First-principles data

* Ta3Ge2Si4 [Fmm2]: DFT-LDA (remark: doubtful: it includes the strain energy of another functional's geometry) formation energy from the elements -0.39 eV atom⁻¹
* Sc2SeTe2, ultrathin sheet, +2.4% uniaxial strain in its plane, at right angles to a shortest lattice vector, other dimensions held: MACE-MPA-0 (machine-learned potential) strain-induced change in total energy 3.429 meV atom⁻¹, uniaxial stress (tension positive) 1.561 N/m